DFT results

A Ca-for-Al substitution (CaAl) in AlTi2C in P6_3/mmc, no. 194 was studied in DFT-r2SCAN, where its magnetic moment on the Ca atom equals 0 Bohr magnetons, its relaxation volume equals 10.4 Å3, its minimum Ca-Ti distance equals 2.96 Å and its minimum Ca-Al distance equals 3.14 Å. Within DFT-PBEsol, the band of the symmetric C-H stretch of CH3 bonded to Si (the lower in wavenumber of 2 such; one mode per cell) at the reacting site after the step SiMe3Cl → SiMe3* + Cl* on (-111)-oriented monoclinic HfO2 with a bare surface (1.3 nm² cell) (remark: not checked against measurements; the product may have lower forms; rough, from few k-points) is found to have an IR intensity per cell summed over both in-plane directions of 4.2 km/mol.